compound & space group & case & theory & remark & result \\
\hline
SrCo2GeP & I4mm, #107 & (100)-oriented surface, 5.7 Å thick film & PBEsol+DMFT & - & largest screened d-shell local moment in the paramagnetic phase 0.465 μB; maximum equal-time d-shell moment 1.428 μB; quasiparticle mass enhancement 1.526 \\
Ti4CrN5 & R-3m, #166 & - & PBEsol+DMFT & - & largest screened d-shell local moment in the paramagnetic phase 2.247 μB; maximum equal-time d-shell moment 2.648 μB \\
LaCoBN & P4/nmm, #129 & (100)-oriented surface, 12.9 Å thick film & PBEsol+DMFT & - & largest screened d-shell local moment in the paramagnetic phase 0.230 μB; maximum equal-time d-shell moment 1.425 μB; quasiparticle mass enhancement 1.228 \\
Y2FeGa6 & Fm-3m, #225 & - & PBEsol+DMFT & - & largest screened d-shell local moment in the paramagnetic phase 1.015 μB; maximum equal-time d-shell moment 1.886 μB; quasiparticle mass enhancement 1.722 \\
Nb2MoVS8 & P-6m2, #187 & - & PBEsol+DMFT & - & largest screened d-shell local moment in the paramagnetic phase 0.565 μB; maximum equal-time d-shell moment 1.837 μB \\
Mn4CoAl5 & P4/mmm, #123 & (110)-oriented surface, 5.8 Å thick film & PBEsol+DMFT & - & largest screened d-shell local moment in the paramagnetic phase 3.319 μB; maximum equal-time d-shell moment 3.496 μB \\
L21 MnFe2Si & - & - & PBEsol+DMFT & - & largest screened d-shell local moment in the paramagnetic phase 2.662 μB; maximum equal-time d-shell moment 3.008 μB \\
Sr2TaTiNi2As4 & C222, #21 & - & PBEsol+DMFT & - & largest screened d-shell local moment in the paramagnetic phase 0.275 μB; maximum equal-time d-shell moment 1.639 μB; quasiparticle mass enhancement 1.211 \\
NbCrP & P-62m, #189 & - & PBEsol+DMFT & - & largest screened d-shell local moment in the paramagnetic phase 0.416 μB; maximum equal-time d-shell moment 1.970 μB; quasiparticle mass enhancement 1.352 \\
FePt2 & P63/mmc, #194 & (11-20)-oriented surface, 8.6 Å thick film & PBEsol+DMFT & - & largest screened d-shell local moment in the paramagnetic phase 2.976 μB; maximum equal-time d-shell moment 3.090 μB \\
A15 V3Pd & Pm-3n & - & PBEsol+DMFT & - & largest screened d-shell local moment in the paramagnetic phase 0.406 μB; maximum equal-time d-shell moment 1.967 μB \\
ZnMnAsO & P4/nmm, #129 & - & PBEsol+DMFT & - & largest screened d-shell local moment in the paramagnetic phase 4.613 μB; maximum equal-time d-shell moment 4.655 μB \\
Co2Ni3 & I4/mmm, #139 & - & PBEsol+DMFT & - & largest screened d-shell local moment in the paramagnetic phase 1.101 μB; maximum equal-time d-shell moment 1.696 μB; quasiparticle mass enhancement 2.529 \\
Zr6FeCo5 & Cmmm & (010) surface, 6.7 Å film & PBEsol+DMFT & - & largest screened d-shell local moment in the paramagnetic phase 0.459 μB; maximum equal-time d-shell moment 1.809 μB; quasiparticle mass enhancement 1.432 \\
LiRuO3 & C2/m, #12 & - & PBEsol+DMFT & - & largest screened d-shell local moment in the paramagnetic phase 0.305 μB; maximum equal-time d-shell moment 1.706 μB \\
Ca2MnAlO5 & Ima2 & Cl substituting for O (next to 2 Al), 1 in 20 & PBEsol+DMFT & - & largest screened d-shell local moment in the paramagnetic phase 4.286 μB; maximum equal-time d-shell moment 4.364 μB \\
Ti2GaC MAX phase & - & Cu incorporated on the Ti sublattice, site fraction 1/16 & PBEsol+DMFT & - & largest screened d-shell local moment in the paramagnetic phase 0.103 μB; maximum equal-time d-shell moment 1.550 μB \\
CoZnSn & - & (100) thin film, slab thickness of about 10 Å, indexed in the ordered cell, Co atoms nearest the surface replaced with Mn & PBEsol+DMFT & - & largest screened d-shell local moment in the paramagnetic phase 3.190 μB; maximum equal-time d-shell moment 3.380 μB \\
BaCrS2 & P4/nmm, #129 & (100)-oriented surface, 11.4 Å thick film & PBEsol+DMFT & - & largest screened d-shell local moment in the paramagnetic phase 4.258 μB; maximum equal-time d-shell moment 4.347 μB \\
Ag2MnCr2S6 & C2/m, #12 & (010)-oriented surface, 5.1 Å thick film & PBEsol+DMFT & - & largest screened d-shell local moment in the paramagnetic phase 3.313 μB; maximum equal-time d-shell moment 3.525 μB \\
Fe3Ge2 & R-3m, #166 & (10-11)-oriented surface, 8.3 Å thick film & PBEsol+DMFT & - & largest screened d-shell local moment in the paramagnetic phase 2.081 μB; maximum equal-time d-shell moment 2.460 μB \\
Mn2Rh3Ge & P-3m1, #164 & neutral Rh antisite on the Ge site, 36 atoms/cell & PBEsol+DMFT & - & largest screened d-shell local moment in the paramagnetic phase 3.844 μB; maximum equal-time d-shell moment 3.963 μB \\
CrMo2CN2 & P-6m2, #187 & - & PBEsol+DMFT & - & largest screened d-shell local moment in the paramagnetic phase 0.885 μB; maximum equal-time d-shell moment 2.113 μB \\
Fe6GaGe & P-6m2, #187 & neutral N interstitial, 24 atoms/cell & PBEsol+DMFT & - & largest screened d-shell local moment in the paramagnetic phase 1.763 μB; maximum equal-time d-shell moment 2.317 μB \\
BaMn2PAs & I4mm, #107 & Ga incorporated on the Mn sublattice, site fraction 1/10 & PBEsol+DMFT & - & largest screened d-shell local moment in the paramagnetic phase 3.791 μB; maximum equal-time d-shell moment 3.903 μB \\
RuFeAl2 & Fm-3m & Si substituting for Al, 1 in 16 & PBEsol+DMFT & doubtful: the result may owe much to the strain of another method's geometry & largest screened d-shell local moment in the paramagnetic phase 1.560 μB; maximum equal-time d-shell moment 2.123 μB \\
Fe6AlGe & P4/mmm, #123 & - & PBEsol+DMFT & - & largest screened d-shell local moment in the paramagnetic phase 1.716 μB; maximum equal-time d-shell moment 2.286 μB \\
wolframite-type zinc molybdate & - & H incorporated on the O sublattice (2-fold site), site fraction 1/16 & PBEsol+DMFT & - & largest screened d-shell local moment in the paramagnetic phase 0.888 μB; maximum equal-time d-shell moment 1.682 μB \\
RuIrO4 & Cmmm, #65 & - & PBEsol+DMFT & - & largest screened d-shell local moment in the paramagnetic phase 0.370 μB; maximum equal-time d-shell moment 1.507 μB \\
RbMo3S3 & P63/m & - & PBEsol+DMFT & - & largest screened d-shell local moment in the paramagnetic phase 0.018 μB; maximum equal-time d-shell moment 1.704 μB \\
half-Heusler TiPtGe & F-43m & - & PBEsol+DMFT & - & largest screened d-shell local moment in the paramagnetic phase 0.000 μB; maximum equal-time d-shell moment 1.573 μB \\
CoWP2 & P63/mmc, #194 & Al incorporated on the Co sublattice, site fraction 1/8 & PBEsol+DMFT & - & largest screened d-shell local moment in the paramagnetic phase 0.135 μB; maximum equal-time d-shell moment 1.318 μB \\